DFT results

Formula & Space group & System & Method & Remark & Result \\
\hline
Fe2O3 & Pna21 & - & r²SCAN+U & - & mean on site force constant (Fe) 266 N/m; mean on site force constant (O) 205 N/m \\
SrAl4Sb2O12 & I4/m & - & r²SCAN & - & rms displacement along one axis at 0 K (Sr) 0.049 Å; rms displacement along one axis at 0 K (Al) 0.042 Å; rms displacement along one axis at 0 K (Sb) 0.028 Å; rms displacement along one axis at 0 K (O) 0.050 Å \\
Ca5Si2N6 & C2/c & electrons & HSE06 with spin–orbit coupling & - & Seebeck coefficient at 600 K (doping 1e+18 per cm³) -490 μV/K; Seebeck coefficient at 600 K (doping 1e+19 per cm³) -295 μV/K; Seebeck coefficient at 600 K (doping 1e+20 per cm³) -133 μV/K; Seebeck coefficient at 600 K (doping 1e+21 per cm³) -65 μV/K \\
CaY$_2$PtO$_6$ (calcium yttrium platinum oxide) & #14 & - & r²SCAN & - & electronic permittivity 4.69; ionic permittivity 15.1; refractive index 2.16; birefringence 0.066; reflectance below the gap 0.135; electronic polarisability 16.7 Å³ per formula unit \\
NaSn(C$_2$O$_4$)F·H$_2$O & #2 & free carriers (electrons) & HSE06 with spin–orbit coupling & - & Seebeck coefficient at 300 K (doping 1e+18 per cm³) -706 μV/K; Seebeck coefficient at 300 K (doping 1e+19 per cm³) -508 μV/K; Seebeck coefficient at 300 K (doping 1e+20 per cm³) -312 μV/K; Seebeck coefficient at 300 K (doping 1e+21 per cm³) -129 μV/K \\
Ga$_2$MgTeO$_6$ & #15 & temperature: 600 K & r²SCAN & - & lattice thermal conductivity within one 100 nm grain (a) 2.8 W/(m K); lattice thermal conductivity within one 100 nm grain (b) 2.3 W/(m K); lattice thermal conductivity within one 100 nm grain (c) 3.8 W/(m K) \\
Cu$_2$SiSeS$_2$ & #44 & - & r²SCAN with spin–orbit coupling & The undoped crystal's own electrons and holes change the coefficient by 10 μV/K or more up to 10¹⁹ per cm³ at 600 K and up to 10²⁰ at 900 K, and the second set's often at heavier doping and lower temperature too. Those values, of which some even have their sign reversed, hang on the gap, and on giving electrons and holes the same relaxation time. r2SCAN usually makes a gap too narrow. HSE06 gives these bands a gap of 1.26 eV & undoped Seebeck coefficient with scattering by density of states (300 K) -703 μV/K; undoped Seebeck coefficient with scattering by density of states (600 K) -358 μV/K; undoped Seebeck coefficient with scattering by density of states (900 K) -260 μV/K \\
BaBiO$_5$As & #2 & temperature: 600 K & r²SCAN & - & cubic forces at classical thermal displacements percent of harmonic 22; four phonon percent of heat carrying phonons scattering 21; tunnelling percent of conductivity 26 \\